DFT results

[rev-vdW-DF2] 2H-tungsten ditelluride (P6_3/mmc, #194), two-dimensional (2D) nanosheet, 1L: electron band mass = 0.32 m_0
[GLLB-SC] Ge4S2TeSe (Pc, #7): electron band mass = 0.33 m_0